According to RPBE, a (10-10) slab of h-MgO in P63/mmc, #194 (film 15.1 angstroms in thickness) has a conduction band minimum below the vacuum level of 1.89 eV. Experiment gives MgO (Fm-3m) an electron affinity of 1 eV.
According to r²SCAN, Sr6GaN5 in P63/mcm has an enthalpy of formation of -0.77 eV/atom.
According to MACE-MPA-0+D3(BJ) (machine-learned potential), Lu4SO5 in C2 has an average volume per atom of 14.7 A^3/atom.
At the PBE+D3(BJ) level, a neutral Li interstitial in zinc-blende BP in F-43m (54-atom cell, P-rich) (remark: doubtful: it includes the strain energy of another functional's geometry) shows a formation energy E_f of 1.44 eV.
At the MACE-MPA-0+D3(BJ) (machine-learned potential) level, orthorhombic gallium aluminum antimonide (Ga5AlSb6) in C222, #21 shows a Θ_D (elastic) of 238.9 K.
At the revTPSS level, CuAu-ordered In0.5Ga0.5Sb shows an average volume per atom of 31.9 A^3/atom.
According to r²SCAN, a (010) slab of orthorhombic scandium indium nitride (Sc2InN3) in Immm, #71 (film 4.6 angstroms in thickness) has a valence band maximum below the vacuum level of 4.20 eV.
According to LDA, trigonal ordered CuS0.5Se0.5 in P3m1, #156 (remark: doubtful: it includes the strain energy of another functional's geometry) has an enthalpy of formation of -0.06 eV/atom.
At the PBE+D3(BJ) level, a sheet of Al2TeSe (remark: doubtful) shows a valence band maximum below the vacuum level of 5.24 eV.
According to PET-OMat-S (machine-learned potential), W substituting for Mo (W_Mo) (site 1 of 2) in hexagonal molybdenum nitride (MoN) in P63/mmc, #194 ((0001)-oriented, in-plane biaxial strain of -0.8%, 1 of 16 sites doped) has a substitution energy of 0.17 eV.
According to PBEsol, a neutral Sb vacancy in a sheet of GeBiSbTe4 (28-atom cell, from the pure elements) has a formation energy E_f of 1.11 eV.
According to PBEsol, the (11-20) surface of NiFe in P-6m2 (8.6 Å film) has a specific surface energy of 2.62 J m-2.
According to SevenNet-0 (machine-learned potential), orthorhombic ZnSb in Pbca has an enthalpy of formation of -0.02 eV/atom. In the lab, it shows a formation enthalpy of -3.5 kcal/mol (298 K).
According to PBE, trigonal barium strontium niobium oxide (Ba3SrNb2O9) in P-3m1, #164 has a theoretical widest DOS gap near the Fermi level E_F of 2.981 eV and a theoretical occupied-unoccupied gap of 2.981 eV.
At the PBEsol level, rhombohedral MgO12Si2Sn2Zn3 in R3, #146 shows an electron effective mass of 0.27 m₀.
According to r²SCAN, Sb substituting for Ge in SiGe2N4 in I-42d (1 in 8) has a substitution energy of 3.57 eV.
According to WC, orthorhombic C2NZr3 in Immm, #71 (remark: doubtful: it includes the strain energy of another functional's geometry) has a ΔH_mix relative to ZrN (Fm-3m) and ZrC (Fm-3m) of -44.18 meV per atom.
According to PW91, rhombohedral scandium gallium aluminum oxide (Sc2GaAlO6) in R3, #146 has an enthalpy of formation of -3.05 eV/atom.
At the PBE level, Cu substituting for Mg (Cu_Mg) (site 2 of 3) in hexagonal magnesium zinc oxide (Mg2ZnO3) in P-6m2, #187 (8.33% Cu doping) shows a total magnetic moment per cell of 1.001 μ_B and a maximum atom-resolved spin moment of 0.589 μ_B.
According to LDA, a neutral S vacancy (site 2 of 6) in WTaS3Se in P3m1 (36-atom cell, from the pure elements) (remark: doubtful: it includes the strain energy of another functional's geometry) has a formation energy E_f of 4.45 eV.
According to PBEsol, Co substituting for Ag (Co_Ag) in hexagonal Ag-In compound AgIn3 in P63/mmc, #194 (site fraction 1/6) has a DOS within ~0.4 eV of E_F of 0.477 states/eV per atom.
At the PBEsol level, a (001) slab of monoclinic nickel niobium oxide (NiNbO4) in P2/c, #13 (film 9.9 angstroms in thickness) shows a conduction band minimum below the vacuum level of 6.71 eV.
At the r²SCAN level, the (11-20) surface of InGaZnO4 in R3m (5.0 Å film) shows a conduction band minimum below the vacuum level of 4.38 eV.
At the LDA level, a neutral Se vacancy in Zn4S2SeTe in R3m (32-atom cell, from the pure elements) (remark: doubtful: it includes the strain energy of another functional's geometry) shows a formation energy E_f of 3.97 eV.